r²SCAN predicts that Sr5InGe2 (space group Fmmm) has an a-axis lattice constant of 11.77 angstrom, a cell parameter along the b axis of 11.77 angstrom and a length of lattice vector c of 16.30 angstrom.

PET-OMAD-S+D3(BJ) (machine-learned potential) predicts that a (11-20)-oriented AgPSr surface (space group No. 194) (8.7 Å thin film) has a surface energy per unit area of 1.42 J m⁻².

r²SCAN gives lithium on the germanium site (Li<sub>Ge</sub>) in α-PbO2-type germanium dioxide (1 out of 8) an a-axis lattice constant of 4.288 angstrom, a cell parameter along the b axis of 5.430 angstrom, a length of lattice vector c of 4.798 angstrom, an average distance from the dopant site to its 6 nearest neighbors of 1.997 angstrom and a volume change per atom of 2.025 %.

r²SCAN+rVV10 predicts that a (11-20)-oriented AsO<sub>6</sub>PbV surface (space group No. 149) (5.0 Å thin film) has an ionization potential of 8.04 eV.

r²SCAN gives Sn substituting for Pb (site 3 of 4) in Pb8S6SeTe (space group P2/m) (1 in 16) a computed largest energy gap near the Fermi level of 0.340 eV and a computed energy gap between occupied and unoccupied states of 0.340 eV.

AM05 gives magnesium on the platinum site (Mg<sub>Pt</sub>) in L12 Pt<sub>3</sub>V (with 16.7% magnesium) a density of states within about 0.4 eV of the Fermi energy of 0.948 states/eV per atom, a degree of spin polarisation around E<sub>F</sub> of 71.59 %, a net spin magnetic moment per cell of 4.056 Bohr magnetons and a maximum site-projected spin moment of 1.766 Bohr magnetons.

DFT-LDA gives Mg2Cd2S2TeSe (space group Pm) (remark: doubtful: it includes the strain energy of another functional's geometry) an excess enthalpy over a mechanical mixture of Pmc21 MgCdSSe and Pmc21 MgCdSTe of 8.187 meV/atom.

DFT-LDA predicts that iodine on the sulfur site (I<sub>S</sub>) in RbSTl (space group No. 156) (1 out of 9) (remark: doubtful: it includes the strain energy of another functional's geometry) has a ΔE<sub>sub</sub> of 0.36 eV.

r²SCAN predicts that BiSc<sub>2</sub>Te<sub>3</sub>Y<sub>2</sub> (space group No. 65) has an average distance d<sub>avg</sub> from Y to the 6 nearest atoms of 3.040 angstrom.

r²SCAN predicts that arsenic on the germanium site (As<sub>Ge</sub>) in Co<sub>6</sub>Ge<sub>2</sub>Si (space group No. 189) (1 out of 6) has an a-axis lattice constant of 6.598 angstrom, a length of lattice vector c of 2.708 angstrom, an average distance from the dopant site to its 11 nearest neighbors of 2.500 angstrom and a volume change per atom of -0.146 %.

optPBE-vdW gives a neutral oxygen monovacancy (V<sub>O</sub>) (site 2 of 4) in ordered Sr<sub>0.5</sub>Ca<sub>0.5</sub>UO<sub>4</sub> (space group No. 10) (supercell size: 24 atoms) a net spin magnetic moment per cell of 2 Bohr magnetons and a maximum site-projected spin moment of 0.828 Bohr magnetons.

SevenNet-0 (machine-learned potential) predicts that HfGe2BiO8 (space group I-4m2) (remark: without LO-TO splitting) has a highest phonon wavenumber at q = 0 (without LO–TO splitting) of 781 1/cm.

HSE predicts that a neutral N interstitial in Ir2NiCu2Al3 (space group Cmm2) (32-atom cell) has a density of states within about 0.4 eV of the Fermi energy of 0.323 states/eV per atom.

r²SCAN predicts that ordered CaLi<sub>4</sub>As<sub>1.5</sub>P<sub>0.5</sub> (space group No. 6) has a directionally averaged hole effective mass (harmonic mean) of 0.383 m₀ and an excess enthalpy over a mechanical mixture of R-3m CaLi<sub>4</sub>P<sub>2</sub> and R-3m CaLi<sub>4</sub>As<sub>2</sub> of 1.734 meV/atom.

PBEsol+DMFT gives C<sub>2</sub>N<sub>5</sub>Nb<sub>2</sub>W<sub>5</sub> (space group No. 187) a largest lasting magnetic moment of any d shell in the paramagnetic regime of 0.000 Bohr magnetons and a largest equal-time local magnetic moment of any d shell of 1.587 Bohr magnetons.

r²SCAN gives a (0 1 0)-oriented Ge<sub>6</sub>Mo<sub>2</sub>W surface (space group No. 71) (4.1 Å thin film) a ⟨d<sub>NN</sub>⟩ of 2.613 angstrom, a film thickness measured between the outermost atomic centers of 2.586 angstrom and a minimum interatomic distance of 2.570 angstrom.